the second intermediate formed during Si–N scission of the Si3N4 model cluster Si(NH2)(OH)2-NH2 by H2F3⁻ in water (3 further explicit waters, etchant at 1 mol/L, associative path; at this point: adduct) was studied in ωB97M-V/SMD//B3LYP-D4, where its Wiberg bond index of the Si–N bond to the leaving group equals 0.42, its intrinsic atomic orbital (IAO) charge on the Si center equals 1.85 e, its IAO atomic charge on the departing N atom equals -0.78 e and its Wiberg index of the Si–F bond just formed equals 0.48. the second transition state in the aqueous cleavage of the Si-N bond of SiF3-NHSiH3 (a cluster model of silicon nitride) by acid hydrolysis with H3O⁺ (1 further explicit water, etchant at 1 mol/L, associative path; at this point: H transfer) was studied in ωB97M-V/SMD//B3LYP-D4, where its Wiberg bond index of the Si–N bond to the leaving group equals 0.52, its intrinsic atomic orbital (IAO) charge on the Si center equals 2.04 e and its IAO atomic charge on the departing N atom equals -0.95 e. the first intermediate of aqueous Si-N bond cleavage by H2O, assisted by NH3, in Si(NHSiH3)2(NH2)-NH2 (silicon nitride cluster model) (3 further explicit waters, etchant at 1 mol/L, associative path; at this point: adduct) was studied in ωB97M-V/SMD//B3LYP-D4, where its Wiberg bond index of the Si–N bond to the leaving group equals 0.59, its intrinsic atomic orbital (IAO) charge on the Si center equals 1.69 e, its IAO atomic charge on the departing N atom equals -0.98 e and its Wiberg index of the Si–O bond just formed equals 0.47. Within ωB97M-V/SMD//B3LYP-D4, the initial intermediate in aqueous-phase Si–N bond breaking by H3PO4 in the SiF3–NHBH2 cluster model of SiBN (3 further explicit waters, etchant at 1 mol/L, associative path; at this point: adduct) is found to have a Wiberg bond index of the Si–N bond to the leaving group of 0.71, an intrinsic atomic orbital (IAO) charge on the Si center of 1.99 e, an IAO atomic charge on the departing N atom of -0.96 e and a Wiberg index of the Si–O bond just formed of 0.46. the second intermediate in the aqueous cleavage of the Si-N bond of Si(OH)3-NHSiH3 (a cluster model of silicon nitride) by F⁻ (6 further explicit waters, etchant at 1 mol/L, associative path; at this point: adduct) was studied in ωB97M-V/SMD//B3LYP-D4, where its Wiberg bond index of the Si–N bond to the leaving group equals 0.38, its intrinsic atomic orbital (IAO) charge on the Si center equals 1.89 e, its IAO atomic charge on the departing N atom equals -0.95 e and its Wiberg index of the Si–F bond just formed equals 0.52. the fifth transition state in the aqueous cleavage of the Si-N bond of Si(SiH3)2(NH2)-NHSiH3 (a cluster model of silicon-rich nitride) by HF2⁻ (3 further explicit waters, etchant at 1 mol/L, associative path; at this point: Si-N breaks) was studied in ωB97M-V/SMD//B3LYP-D4, where its Wiberg bond index of the Si–N bond to the leaving group equals 0.19, its intrinsic atomic orbital (IAO) charge on the Si center equals 1.20 e and its IAO atomic charge on the departing N atom equals -0.96 e. the second intermediate formed during Si–N scission of the Si3N4 model cluster Si(NHSiH3)2(OH)-NHSiH3 by HF2⁻ in water (3 further explicit waters, etchant at 1 mol/L, associative path; at this point: adduct) was studied in ωB97M-V/SMD//B3LYP-D4, where its Wiberg bond index of the Si–N bond to the leaving group equals 0.76 and its IAO atomic charge on the departing N atom equals -1.19 e. Within ωB97M-V/SMD//B3LYP-D4, the fifth intermediate in the aqueous cleavage of the Si-N bond of Si(NH2)F2-NHSiH3 (a cluster model of silicon nitride) by water (helped by NH3) (3 further explicit waters, etchant at 1 mol/L, associative path; at this point: adduct) is found to have a Wiberg bond index of the Si–N bond to the leaving group of 0.44, an intrinsic atomic orbital (IAO) charge on the Si center of 1.87 e and an IAO atomic charge on the departing N atom of -0.94 e.